Simulation summary

We ran HSE06 on Sr4H3F5 (P-43m) (remark: doubtful: it includes the strain energy of another functional's geometry) and found that its mixing enthalpy with respect to Fm-3m SrF2 and Fm-3m SrH2 is 4.595 meV per atom.

We ran LDA (VWN) on Sr4H5F3 (P-43m) (remark: doubtful: it includes the strain energy of another functional's geometry) and found that its mixing enthalpy with respect to Fm-3m SrF2 and Fm-3m SrH2 is 0.466 meV per atom.